At the HSE06 hybrid DFT level, CmCdO₂ in P4/mmm, no. 123 (remark: doubtful: the cell and its end members may not have kept one structure) shows an energy of mixing from CmO and CdO in the Fm-3m structure of -45.80 meV/atom.